Simulation summary

At the RPBE on rescaled r2SCAN geometries level, an extra F atom in amorphous Ti42Si8N50 (in one cell, at the highest saddle of the easiest endless path, with nearby atoms Si 1.71, Ti 2.23, Ti 2.40, Ti 2.42 Å away, without zero-point energy) (remark: not checked against measurements; for H in metallic glasses such barriers are mostly above the measured ones; a learned potential made the glass) shows a permeation activation energy (per atom, referenced to gas-phase F2) of -1.76 eV.
According to PBEsol on rescaled r2SCAN geometries, one additional H atom incorporated in an amorphous Ta4N5 matrix (mean over cells, without zero-point energy) (remark: not checked against measurements; for H in metallic glasses such barriers are mostly above the measured ones; a learned potential made the glass) has a permeation activation energy (per atom, referenced to gas-phase H2) of 1.17 eV and an Ea,diff of 1.69 eV.
According to PBEsol on rescaled r2SCAN geometries, one additional C atom incorporated in an amorphous Ta2N matrix (in one cell, at the highest saddle of the easiest endless path, with nearby atoms Ta 2.01, Ta 2.02, Ta 2.21, Ta 2.25, Ta 2.51 Å away, without zero-point energy) (remark: not checked against measurements; for H in metallic glasses such barriers are mostly above the measured ones; a learned potential made the glass) has an activation energy of permeation (per atom, from diamond) of 0.95 eV and an Ea,diff of 2.55 eV.
At the r2SCAN meta-GGA level, one additional H atom incorporated in an amorphous Ru50Ta50 matrix (in one cell, at the highest saddle of the easiest endless path, with nearby atoms Ta 1.79, Ta 1.81, Ta 1.82 Å away, without zero-point energy) (remark: this method missed its lab check on diffusion barriers; for H in metallic glasses such barriers are mostly above the measured ones; a learned potential made the glass) shows a permeation activation energy (per atom, referenced to gas-phase H2) of 0.20 eV and an Ea,diff of 0.43 eV.
At the PBEsol on rescaled r2SCAN geometries level, one additional N atom incorporated in an amorphous TiSi matrix (in one cell, at the highest saddle of the easiest endless path, with nearby atoms Si 1.77, Ti 2.00, Ti 2.04, Ti 2.16, Ti 2.34 Å away, without zero-point energy) (remark: not checked against measurements; for H in metallic glasses such barriers are mostly above the measured ones; a learned potential made the glass) shows a permeation activation energy (per atom, referenced to gas-phase N2) of -0.16 eV and an Ea,diff of 2.25 eV.
According to r2SCAN meta-GGA, one additional N atom incorporated in an amorphous WN matrix (in one cell, at the highest saddle of the easiest endless path, with nearby atoms N 1.75, W 1.86, W 1.93 Å away, without zero-point energy) (remark: not checked against measurements; exchange with the host's own atoms wasn't searched, and may be easier; for H in metallic glasses such barriers are mostly above the measured ones; a learned potential made the glass) has a permeation activation energy (per atom, referenced to gas-phase N2) of 2.10 eV and an Ea,diff of 2.67 eV.
According to r2SCAN meta-GGA, one additional H atom incorporated in an amorphous Pd78Cu6Si16 matrix (in one cell, at the highest saddle of the easiest endless path, with nearby atoms Pd 1.66, Pd 1.72, Pd 1.74 Å away, without zero-point energy) (remark: this method missed its lab check on diffusion barriers; for H in metallic glasses such barriers are mostly above the measured ones; a learned potential made the glass) has a permeation activation energy (per atom, referenced to gas-phase H2) of 0.10 eV and an Ea,diff of 0.38 eV.
At the RPBE on rescaled r2SCAN geometries level, one additional O atom incorporated in an amorphous Ti37Al27C36 matrix (in one cell, at the highest saddle of the easiest endless path, with nearby atoms Al 1.75, Al 1.79, Ti 1.98 Å away, without zero-point energy) (remark: not checked against measurements; for H in metallic glasses such barriers are mostly above the measured ones; a learned potential made the glass) shows a permeability activation energy EΦ per atom referenced to ³O2(g) of -2.52 eV and an Ea,diff of 1.83 eV.
At the RPBE on rescaled r2SCAN geometries level, an extra H atom in amorphous Ir45Ta55 (in one cell, at the highest saddle of the easiest endless path, with nearby atoms Ir 1.70, Ta 1.86, Ta 1.86 Å away, without zero-point energy) (remark: the same calculation in r2SCAN missed its lab check on diffusion barriers; for H in metallic glasses such barriers are mostly above the measured ones; a learned potential made the glass) shows a permeation activation energy (per atom, referenced to gas-phase H2) of 0.65 eV and an Ea,diff of 0.84 eV.
According to PBEsol on rescaled r2SCAN geometries, one additional H atom incorporated in an amorphous W2N matrix (in one cell, at the highest saddle of the easiest endless path, with nearby atoms W 1.77, W 1.90, W 1.91, W 2.24 Å away, without zero-point energy) (remark: not checked against measurements; for H in metallic glasses such barriers are mostly above the measured ones; a learned potential made the glass) has a permeation activation energy (per atom, referenced to gas-phase H2) of 0.52 eV and an Ea,diff of 1.03 eV.
At the PBEsol on rescaled r2SCAN geometries level, one additional O atom incorporated in an amorphous WSi2 matrix (in one cell, at the highest saddle of the easiest endless path, with nearby atoms Si 1.71, Si 1.77, Si 1.96, W 2.58 Å away, without zero-point energy) (remark: not checked against measurements; for H in metallic glasses such barriers are mostly above the measured ones; a learned potential made the glass) shows a permeability activation energy EΦ per atom referenced to ³O2(g) of -0.66 eV.
According to PBEsol on rescaled r2SCAN geometries, one additional O atom incorporated in an amorphous Ru50Ta50 matrix (in one cell, at the highest saddle of the easiest endless path, with nearby atoms Ta 2.00, Ta 2.00, Ta 2.02 Å away, without zero-point energy) (remark: not checked against measurements; for H in metallic glasses such barriers are mostly above the measured ones; a learned potential made the glass) has a permeability activation energy EΦ per atom referenced to ³O2(g) of -1.93 eV and an Ea,diff of 1.38 eV.
According to r2SCAN meta-GGA, one additional O atom incorporated in an amorphous Ti35Al15N50 matrix (mean over cells, without zero-point energy) (remark: not checked against measurements; the glass itself settled at a saddle, which makes this unsure; leaves out a cell with no converged saddle; for H in metallic glasses such barriers are mostly above the measured ones; a learned potential made the glass) has a permeability activation energy EΦ per atom referenced to ³O2(g) of -1.83 eV.
At the PBEsol on rescaled r2SCAN geometries level, one additional C atom incorporated in an amorphous Ta4N5 matrix (in one cell, at the highest saddle of the easiest endless path, with nearby atoms N 1.45, Ta 2.09, Ta 2.22, Ta 2.25, Ta 2.33 Å away, without zero-point energy) (remark: not checked against measurements; for H in metallic glasses such barriers are mostly above the measured ones; a learned potential made the glass) shows an activation energy of permeation (per atom, from diamond) of 3.52 eV and an Ea,diff of 3.62 eV.
According to RPBE on rescaled r2SCAN geometries, one additional O atom incorporated in an amorphous Ru37Ta37N26 matrix (in one cell, at the highest saddle of the easiest endless path, with nearby atoms Ta 1.97, Ta 1.97, Ru 2.18 Å away, without zero-point energy) (remark: not checked against measurements; an unconverged hop may be higher; for H in metallic glasses such barriers are mostly above the measured ones; a learned potential made the glass) has a permeability activation energy EΦ per atom referenced to ³O2(g) of -0.59 eV and an Ea,diff of 1.80 eV.
According to PBEsol on rescaled r2SCAN geometries, an extra Cl atom in amorphous Ta36Si14N50 (in one cell, at the highest saddle of the easiest endless path, with nearby atoms Ta 2.25, N 2.30, Ta 2.31, Ta 2.45, N 2.53, Ta 2.79 Å away, without zero-point energy) (remark: not checked against measurements; for H in metallic glasses such barriers are mostly above the measured ones; a learned potential made the glass) has a permeation activation energy (per atom, referenced to gas-phase Cl2) of 3.67 eV.